hcp lanthanum metal (P6_3/mmc, no. 194) by r²SCAN => ⟨V_Bader⟩(La) 38.0 Å³